HSE gives Al13Ge2P10Sb5 (C2) (far configuration) a calculated energy separation between the highest filled and lowest empty states of 0.608 eV.

HSE gives the point defect Al_Ag in AgInSe2 (AISe) (R-3m) (1 of 7 replaced) a calculated energy separation between the highest filled and lowest empty states of 0.000 eV.

DD-RSH-CAM gives the point defect Ir_Al in chalcopyrite silver thioaluminate (1 of 8 replaced) a calculated energy separation between the highest filled and lowest empty states of 0.000 eV, a total magnetization of the cell of 2 Bohr magnetons and a maximum spin magnetic moment on a single atom of 1.205 Bohr magnetons.

GGA-PBEsol predicts that the point defect P_Te (site 4 of 5) in Ge6STe5 (P1) (1 of 10 replaced) has a calculated energy separation between the highest filled and lowest empty states of 0.000 eV.

HSE gives the point defect V_Ti⁰ (13-fold site) in titanium nickel silicide (Ti3Ni4Si4) (C2/m) (33-site supercell) a calculated energy separation between the highest filled and lowest empty states of 0.000 eV.

r²SCAN gives the point defect Co_Ir in HfFeIrGa intermetallic (F-43m) (1 of 8 replaced) a calculated energy separation between the highest filled and lowest empty states of 0.000 eV.

evGW0@r2SCAN predicts that the point defect V_F⁰ in cesium sodium lead fluoride (CsNaPbF6) (P312) (27-site supercell) has a calculated energy separation between the highest filled and lowest empty states of 4.378 eV.

r2SCAN+D4 predicts that the point defect Bi_Mg (site 2 of 2) in magnesium zinc sulfide (Mg2ZnS3) (Cc) (1 of 12 replaced) has a calculated energy separation between the highest filled and lowest empty states of 0.872 eV.

HSE gives the point defect V_Te⁰ (site 2 of 2) in lead mercury telluride (Pb5HgTe6) (C2/m) (36-site supercell) a calculated energy separation between the highest filled and lowest empty states of 0.000 eV.

GGA-PBEsol predicts that the point defect V_In⁰ (site 1 of 2) in In4GaB2As7 (Imm2) (28-site supercell) has a calculated energy separation between the highest filled and lowest empty states of 0.000 eV.

WC predicts that the point defect Sn_Sb in strontium calcium antimonide (SrCaSb) (I4/mmm) (1 of 10 replaced) has a calculated energy separation between the highest filled and lowest empty states of 0.000 eV.

HSE gives the point defect V_Al⁰ (site 6 of 6) in indium aluminum antimonide (InAl6Sb7) (R3m) (42-site supercell) a calculated energy separation between the highest filled and lowest empty states of 0.000 eV.